Computed values

At the HISS level, BaTa2O6 (space group P-31m) (+3% biaxial strain in the (11-20) plane, other dimensions held) shows a theoretical Eg (direct) of 6.720 eV. Measurements on unstrained BaTa2O6 (tetragonal, P4/mbm) find a band gap of 3.8 eV.
According to HSE06 hybrid DFT, In2GaAlO6 (space group P-6m2) (+0.8% biaxial strain in the (0001) plane) has a theoretical Eg (direct) of 3.777 eV.